Simulation summary

LDA gives CdMnSe2 (Cm, no. 8) (-1.6% biaxial strain parallel to (010)) a mean electron effective mass of 0.15 m_e.
PBE gives Zn5SSe2Te2 (R3m, no. 160) (uniaxially strained by +2.4% along [11-20]) (remark: doubtful: the differences between the cells may be largely numerical noise or rounding) a mean electron effective mass of 0.08 m_e.
In experiments on SiO2 (amorphous), the electron mass is 0.5 m_e (film, tunnelling effective mass, thermally grown thin oxide, Fowler-Nordheim tunnelling). r2SCAN predicts that SiO2 (I4/mmm) (+1% biaxial strain in the (001) plane) has a mean electron effective mass of 0.61 m_e.
WC gives YInN2 (R-3m, no. 166) a mean electron effective mass of 0.18 m_e.
r2SCAN gives Sc3GaAlN5 (I4mm) (-0.75% biaxial strain in the (001) plane) a mean electron effective mass of 0.27 m_e.
PBE gives Sr2HfTiO6 (Pmm2, no. 25) a mean electron effective mass of 1.73 m_e.
non-SCC DFTB+LJ (tight binding) gives h-BN (P63/mmc) a mean electron effective mass of 0.57 m_e.
WC gives NaTlO (P63mc) (+0.5% biaxial strain in the (0001) plane) a mean electron effective mass of 0.26 m_e.
PBEsol predicts that Hf3SnO8 (C222, no. 21) (lattice fixed to that of Hf3TiO8) has a mean electron effective mass of 0.74 m_e.
PBEsol gives a freestanding sheet of ZrTiSn2S8 a mean electron effective mass of 0.98 m_e.
r²SCAN+rVV10 predicts that SnPtS4 (P-3m1, no. 164) (+1% biaxial strain parallel to (0001)) has a mean electron effective mass of 0.44 m_e.
r2SCAN gives LaTa3O9 (C2/m, no. 12) (+2% uniaxial deformation along [010], cell otherwise fixed) (remark: doubtful) a mean electron effective mass of 0.50 m_e.
r2SCAN predicts that Ba3O2Se (P-3m1) has a mean electron effective mass of 0.49 m_e.
r2SCAN predicts that PbWO5 (Pm, no. 6) has a mean electron effective mass of 0.54 m_e.
r2SCAN predicts that Si5GeN8 (Cc, no. 9) has a mean electron effective mass of 0.48 m_e.
TPSS predicts that scandium tantalate (Pc, no. 7) (pressure: 3 GPa) has a mean electron effective mass of 1.26 m_e.
PW91 gives Li4TeO5 (P-1) a mean electron effective mass of 0.68 m_e.
PBE predicts that HfZr3O8 (Amm2, no. 38) (+2.25% uniaxial deformation along [010], cell otherwise fixed) has a mean electron effective mass of 0.85 m_e.
PBE gives Mg3ZnF8 (Cmmm, no. 65) a mean electron effective mass of 0.53 m_e.
r2SCAN predicts that NaLiTa2O6 (R32, no. 155) (remark: doubtful) has a mean electron effective mass of 0.61 m_e.
PBE+SOC gives Ga3AlO6 (Cm, no. 8) (+1% biaxial strain parallel to (100)) a mean electron effective mass of 0.25 m_e.
PBE+D3 predicts that GaAlO3 (R3c, no. 161) (-3% biaxial strain parallel to (0001)) has a mean electron effective mass of 0.35 m_e.
r2SCAN gives Mg2ZnO3 (P3m1, no. 156) (-2.4% biaxial strain parallel to (0001)) a mean electron effective mass of 0.34 m_e.
PBE predicts that La2PbGeO6 (I4/m, no. 87) has a mean electron effective mass of 1.32 m_e.